First-principles data

## rhombohedral LaSc2Au4Zn (space group R-3m, No. 166)
r2SCAN results
interband contribution to ε2 at 0.5 eV: 76
interband contribution to ε2 at 0.75 eV: 60
interband contribution to ε2 at 1 eV: 55
interband contribution to ε2 at 1.25 eV: 41
interband contribution to ε2 at 1.5 eV: 23
interband contribution to ε2 at 2 eV: 9.6

## hexagonal Sr2Ni2AsP (space group P-6m2, No. 187)
r2SCAN results
interband contribution to ε2 at 3 eV: 5.1
interband contribution to ε2 at 5 eV: 4.5

## tetragonal MgRh4ZnAl2 (space group P4/mmm, No. 123)
r2SCAN results
interband contribution to ε2 at 0.5 eV: 26
interband contribution to ε2 at 0.75 eV: 18
interband contribution to ε2 at 1 eV: 17
interband contribution to ε2 at 1.25 eV: 15
interband contribution to ε2 at 1.5 eV: 15
interband contribution to ε2 at 2 eV: 15

## monoclinic Au6Zn2Al (space group C2/m, No. 12)
r2SCAN results
interband contribution to ε2 at 3 eV: 9.1
interband contribution to ε2 at 5 eV: 4.5

## orthorhombic Pt3Ge2 (space group Pnma, No. 62)
r2SCAN results
interband contribution to ε2 at 3 eV: 14
interband contribution to ε2 at 5 eV: 9.5

## orthorhombic La4PSe3 (space group Cmmm, No. 65)
r²SCAN+rVV10 results
interband contribution to ε2 at 0.5 eV: 47
interband contribution to ε2 at 0.75 eV: 10
interband contribution to ε2 at 1 eV: 3.7
interband contribution to ε2 at 1.25 eV: 2.0
interband contribution to ε2 at 1.5 eV: 1.4
interband contribution to ε2 at 2 eV: 1.4

## tetragonal Y2Ir4GaSn3 (space group P-4m2, No. 115)
r2SCAN results
interband contribution to ε2 at 3 eV: 12
interband contribution to ε2 at 5 eV: 8.1

## BaCa5Zn4 (space group P4/mmm)
r2SCAN results
interband contribution to ε2 at 0.5 eV: 72
interband contribution to ε2 at 0.75 eV: 30
interband contribution to ε2 at 1 eV: 18
interband contribution to ε2 at 1.25 eV: 13
interband contribution to ε2 at 1.5 eV: 11
interband contribution to ε2 at 2 eV: 8.9

## monoclinic Nb3AuSn (space group P2_1/m, No. 11)
r2SCAN results
interband contribution to ε2 at 3 eV: 20
interband contribution to ε2 at 5 eV: 12

## tetragonal Y2Cu3Ga5 (space group P-4m2, No. 115)
r2SCAN results
interband contribution to ε2 at 3 eV: 13
interband contribution to ε2 at 5 eV: 10

## tetragonal LaMgCuGe2 (space group I-4m2, No. 119)
r2SCAN results
interband contribution to ε2 at 3 eV: 15
interband contribution to ε2 at 5 eV: 8.8

## tetragonal La5PdAg4 (space group P4/mmm, No. 123)
r2SCAN results
interband contribution to ε2 at 0.5 eV: 45
interband contribution to ε2 at 0.75 eV: 25
interband contribution to ε2 at 1 eV: 19
interband contribution to ε2 at 1.25 eV: 15
interband contribution to ε2 at 1.5 eV: 14
interband contribution to ε2 at 2 eV: 11